Computed values

crystal & case & functional & remark & ionisation energy [eV] \\
\hline
CdSeMoO6 & sheet & r2SCAN & - & 8.87 \\
bismuth tellurium chloride & two-dimensional structure, uniaxially strained by +0.8% along a shortest lattice vector & PBE & doubtful & 5.83 \\